{"formula": "BaBr2F", "sg": "Cmce, No. 64", "xc": "r2SCAN+rVV10", "density [g/cc]": 4.78, "E_hull (compound itself excluded from the hull) [meV atom⁻¹]": 29, "atomisation energy per atom [eV atom⁻¹]": 4.10}
{"formula": "Ga2Se3", "sg": "R-3m, No. 166", "xc": "r2SCAN+rVV10", "density [g/cc]": 5.75, "atomisation energy per atom [eV atom⁻¹]": 3.35, "DOS(EF) [per eV per atom]": 0.117, "experiment": "Ga2Se3 (phase not stated): cohesive energy = 3.37 eV per atom (heats of formation)"}
{"formula": "ordered PdIn0.5Al0.5", "sg": "Fm-3m, No. 225", "xc": "r²SCAN", "density [g/cc]": 9.26, "E_hull (compound itself excluded from the hull) [meV atom⁻¹]": 85, "atomisation energy per atom [eV atom⁻¹]": 4.21, "DOS(EF) [per eV per atom]": 0.30}
{"formula": "RhPt2Bi2Te2", "sg": "R3m, No. 160", "xc": "r2SCAN+rVV10", "density [g/cc]": 11.48, "atomisation energy per atom [eV atom⁻¹]": 4.25, "DOS(EF) [per eV per atom]": 0.452}
{"formula": "HfTi2Se2S4", "sg": "Cm, No. 8", "xc": "r2SCAN+D4", "density [g/cc]": 4.77, "E_hull (compound itself excluded from the hull) [meV atom⁻¹]": 19}
{"formula": "Ti2Hg2C", "sg": "P-3m1", "xc": "PBEsol", "density [g/cc]": 10.78, "DOS(EF) [per eV per atom]": 0.42}
{"formula": "ZrNbAs", "sg": "I4/mmm, No. 139", "xc": "r²SCAN", "density [g/cc]": 7.78, "atomisation energy per atom [eV atom⁻¹]": 5.95, "DOS(EF) [per eV per atom]": 0.495}
{"formula": "Li3IrAl2", "sg": "P4/mmm, No. 123", "xc": "r²SCAN", "density [g/cc]": 4.60, "E_hull (compound itself excluded from the hull) [meV atom⁻¹]": 131, "atomisation energy per atom [eV atom⁻¹]": 3.56, "DOS(EF) [per eV per atom]": 0.28}
{"formula": "3R-AgRhO2", "xc": "r²SCAN", "density [g/cc]": 7.88, "E_hull (compound itself excluded from the hull) [meV atom⁻¹]": -1}
{"formula": "K2TiOF4", "sg": "P4/mmm, No. 123", "xc": "r²SCAN", "density [g/cc]": 2.72, "atomisation energy per atom [eV atom⁻¹]": 4.95}
{"formula": "Bi2CdTe3", "sg": "P-3m1", "xc": "r²SCAN", "density [g/cc]": 7.77, "atomisation energy per atom [eV atom⁻¹]": 2.25, "DOS(EF) [per eV per atom]": 0.214}
{"formula": "TbScTa2O8", "sg": "P2, No. 3", "xc": "r²SCAN", "density [g/cc]": 7.90}
{"formula": "KLuMo2O8", "sg": "P-3m1", "xc": "r²SCAN", "density [g/cc]": 4.04, "atomisation energy per atom [eV atom⁻¹]": 5.86}
{"formula": "Ba2PdH4", "sg": "I4/mmm, No. 139", "xc": "r²SCAN", "density [g/cc]": 5.12, "E_hull (compound itself excluded from the hull) [meV atom⁻¹]": 12, "atomisation energy per atom [eV atom⁻¹]": 3.12}
{"formula": "CuF2", "sg": "Pbca", "xc": "r²SCAN", "density [g/cc]": 5.12, "E_hull (compound itself excluded from the hull) [meV atom⁻¹]": 13, "atomisation energy per atom [eV atom⁻¹]": 3.70, "experiment": "CuF2 (P21/c): density = 4.85 g/cm³, cohesive energy = 3.55 eV per atom (heats of formation)"}
{"formula": "LuRhF6", "sg": "R-3, No. 148", "xc": "r²SCAN", "density [g/cc]": 5.70, "E_hull (compound itself excluded from the hull) [meV atom⁻¹]": 56, "atomisation energy per atom [eV atom⁻¹]": 4.93}